Calculated properties

GeSi5 in P-6m2, As substituting for Si (site 2 of 5), 1 in 40 / PBEsol (remark: doubtful) / total spin magnetic moment of the cell: 0.236 Bohr magnetons / largest local magnetic moment (spin contribution): 0.012 Bohr magnetons
La2 N3 O1 Ta1 in Immm, neutral N monovacancy (next to 2 Ta), cell size N$_{atoms}$ = 35 / optPBE-vdW (remark: doubtful) / total spin magnetic moment of the cell: 0.006 Bohr magnetons / largest local magnetic moment (spin contribution): 0.001 Bohr magnetons
SrS$_{2}$ (strontium disulfide) in C2/c, N substitutional on S, 1/16 substitution / r²SCAN+rVV10 / total spin magnetic moment of the cell: 1 Bohr magnetons / largest local magnetic moment (spin contribution): 0.473 Bohr magnetons
CeRuSiH in P4/nmm, neutral Ce vacancy, 32-atom cell / N12 / total spin magnetic moment of the cell: 4.285 Bohr magnetons / largest local magnetic moment (spin contribution): 0.731 Bohr magnetons
Cs1 Cu1 Se1 in Cmcm, neutral Cs self-interstitial, cell size N$_{atoms}$ = 36 / r2SCAN (remark: doubtful) / total spin magnetic moment of the cell: 0.250 Bohr magnetons / largest local magnetic moment (spin contribution): 0.007 Bohr magnetons
Sc2BiSbTe6 in Cm, neutral Sc vacancy (site 1 of 2), 30-atom cell / SCAN+rVV10 (remark: doubtful: the moment doesn't fit the electron count, so bands are partly filled on this k-mesh) / total spin magnetic moment of the cell: 2.777 Bohr magnetons / largest local magnetic moment (spin contribution): 0.371 Bohr magnetons
Al1 Ga1 S3 in P1, neutral Al monovacancy (4-fold site), cell size N$_{atoms}$ = 30 / r2SCAN / total spin magnetic moment of the cell: 0.999 Bohr magnetons / largest local magnetic moment (spin contribution): 0.375 Bohr magnetons
awaruite (Ni$_{3}$Fe), Re substitutional on Ni, 1/24 substitution / HSE06 (remark: doubtful) / total spin magnetic moment of the cell: 45.89 Bohr magnetons
ZrW$_{2}$O$_{8}$ (zirconium tungstate) in Pmn2$_{1}$, Cl substitutional on O (site 4 of 6), 1/32 substitution / vdW-DF-cx / total spin magnetic moment of the cell: 1 Bohr magnetons / largest local magnetic moment (spin contribution): 0.567 Bohr magnetons
Al2 As1 Cu1 Se2 in I$\bar{4}$m2, Sb substitutional on Se, 1/10 substitution / AK13 / total spin magnetic moment of the cell: 1 Bohr magnetons / largest local magnetic moment (spin contribution): 0.200 Bohr magnetons
Mg1 O3 V1 in Cmcm, Bi substitutional on Mg, 1/6 substitution / EV93 / total spin magnetic moment of the cell: 7.004 Bohr magnetons / largest local magnetic moment (spin contribution): 1.051 Bohr magnetons
F3 O4 P1 Sn3 in P1, N substitutional on O (1-fold site), 1/12 substitution / r²SCAN+rVV10 / total spin magnetic moment of the cell: 1 Bohr magnetons / largest local magnetic moment (spin contribution): 0.155 Bohr magnetons
As1 Au2 Cs4 Sb1 in Amm2, Ge substitutional on Sb, 1/4 substitution / r²SCAN+rVV10 / total spin magnetic moment of the cell: 1 Bohr magnetons / largest local magnetic moment (spin contribution): 0.227 Bohr magnetons
Cd3 S3 Te2 Zn2 in Cm, Ga substitutional on Cd (site 3 of 3), 1/9 substitution / TPSSh (remark: doubtful) / total spin magnetic moment of the cell: 0.500 Bohr magnetons / largest local magnetic moment (spin contribution): 0.146 Bohr magnetons
Al2 N3 Sc1 in P3m1, neutral N monovacancy (site 6 of 6), cell size N$_{atoms}$ = 48 / PBEsol (remark: doubtful: the moment doesn't fit the electron count, so bands are partly filled on this k-mesh) / total spin magnetic moment of the cell: 0.603 Bohr magnetons / largest local magnetic moment (spin contribution): 0.026 Bohr magnetons
AgC$_{4}$N$_{3}$ (silver tricyanomethanide) in Cm, Mg substitutional on Ag, 1/4 substitution / HSE06+D3(BJ) (remark: doubtful) / total spin magnetic moment of the cell: 0.000 Bohr magnetons / largest local magnetic moment (spin contribution): 0.000 Bohr magnetons
In1 Ni3 in P6$_{3}$/mmc, Sn substitutional on Ni, 1/18 substitution / HSE06 (remark: doubtful) / total spin magnetic moment of the cell: 8.268 Bohr magnetons
Sr3Sc2Cu2O5Se2 in I4/mmm, neutral Sc vacancy, 28-atom cell / PBEsol (remark: doubtful: the moment doesn't fit the electron count, so bands are partly filled on this k-mesh) / total spin magnetic moment of the cell: 0.839 Bohr magnetons / largest local magnetic moment (spin contribution): 0.299 Bohr magnetons
As1 La1 S1 in Pnma, P substitutional on S, 1/8 substitution / rVV10 / total spin magnetic moment of the cell: 0.985 Bohr magnetons / largest local magnetic moment (spin contribution): 0.226 Bohr magnetons
MgTiF6 in R-3, Sb substituting for Ti, 1 in 4 / r²SCAN+D3(BJ)-ATM / total spin magnetic moment of the cell: 1 Bohr magnetons / largest local magnetic moment (spin contribution): 0.244 Bohr magnetons
Ca2 Pd3 Sb4 Ti1 in C222, Sn substitutional on Sb (site 1 of 3), 1/12 substitution / MS-B86bl (remark: doubtful) / total spin magnetic moment of the cell: 1.412 Bohr magnetons
Al1 In4 Sb5 in I$\bar{4}$, Ti substitutional on Al, 1/4 substitution / BEEF-vdW (remark: doubtful: the moment doesn't fit the electron count, so bands are partly filled on this k-mesh) / total spin magnetic moment of the cell: 0.750 Bohr magnetons / largest local magnetic moment (spin contribution): 0.699 Bohr magnetons
TaFe2Al in P4/mmm, Si substituting for Al, 1 in 8 / HSE06 (remark: doubtful) / total spin magnetic moment of the cell: 1 Bohr magnetons
Co1 Cu2 Ru1 in P4/mmm, Pd substitutional on Ru, 1/9 substitution / HSE06 (remark: doubtful) / total spin magnetic moment of the cell: 30 Bohr magnetons
La1 O8 Si2 Ta1 in I$\bar{4}$, neutral Ta-on-Si antisite (site 2 of 2), cell size N$_{atoms}$ = 24 / r2SCAN / total spin magnetic moment of the cell: 1 Bohr magnetons / largest local magnetic moment (spin contribution): 0.233 Bohr magnetons
Rb2Sb2SSe3 in P1, P substituting for Se (site 1 of 3), 1 in 12 / MS-B86bl / total spin magnetic moment of the cell: 0.999 Bohr magnetons / largest local magnetic moment (spin contribution): 0.191 Bohr magnetons
I5 K2 Mn1 in I4mm, neutral Mn monovacancy, cell size N$_{atoms}$ = 32 / PBEsol / total spin magnetic moment of the cell: 13 Bohr magnetons / largest local magnetic moment (spin contribution): 4.140 Bohr magnetons
MoO3-II in P21/m, Lu substituting for Mo, 1 in 8 / optB86b-vdW / total spin magnetic moment of the cell: 2.999 Bohr magnetons / largest local magnetic moment (spin contribution): 1.161 Bohr magnetons
Lu$_{2}$Si$_{2}$O$_{7}$ (lutetium pyrosilicate) in C2/m, Cd substitutional on Lu, 1/6 substitution / vdW-DF-cx / total spin magnetic moment of the cell: 0.999 Bohr magnetons / largest local magnetic moment (spin contribution): 0.143 Bohr magnetons
As2 Ga1 In1 in C222, neutral In-on-As antisite (site 2 of 2), cell size N$_{atoms}$ = 24 / PBEsol (remark: doubtful) / total spin magnetic moment of the cell: 0.193 Bohr magnetons / largest local magnetic moment (spin contribution): 0.022 Bohr magnetons
Al2 Ga3 In3 P8 in Pm, Si substitutional on Ga (site 1 of 3), 1/6 substitution / PBEsol+D3(BJ) (remark: doubtful) / total spin magnetic moment of the cell: 0.342 Bohr magnetons / largest local magnetic moment (spin contribution): 0.030 Bohr magnetons
Li2ClBr in I-42d, S substituting for Cl, 1 in 8 / r2SCAN / total spin magnetic moment of the cell: 1.001 Bohr magnetons / largest local magnetic moment (spin contribution): 0.494 Bohr magnetons